First-principles data

Formula	Space group	Theory	Remark	Enthalpy of formation [eV atom⁻¹]
double perovskite barium indium tantalate	-	r2SCAN+rVV10	-	-3.1
TiNbCN	P21/m	HSE06	-	-1.2
ordered Mg0.25Cd0.25Hg0.5Se0.25Te0.75	Cm	r2SCAN	-	-0.5
Lu6N3S2O	C2/m	HSE06	-	-2.0
LiTa2NbO8	Cm	r2SCAN+D3(BJ)-ATM	doubtful: it includes the strain energy of another functional's geometry	-2.9
LaIn	Imma	HSE06	doubtful: it includes the strain energy of another functional's geometry	-0.6
SrPd2P2	P4/mmm	r2SCAN-L	-	-0.8
RbNaAsH	P3m1	LDA	-	-0.5
ordered Cs0.6Li0.4I	Imm2	LDA	doubtful: it includes the strain energy of another functional's geometry	-1.7
CaSc2Se4	I422	PET-OMAD-S (machine-learned potential)	-	-1.5
Ta2VC2	R-3m	LDA	-	-0.6
LaSn3P4	Pm-3m	PBEsol	-	-0.3
CuAl4Si	R-3m	PET-OMat-S (machine-learned potential)	-	0.0
Mg3MnSe2Te2	R3m	PET-OMat-S+D3(BJ) (machine-learned potential)	not the ground state	-0.8
V2NiSi2	Immm	HSE06	-	-0.6
MgYZn2Pb	I-4m2	SCAN	doubtful: it includes the strain energy of another functional's geometry	-0.4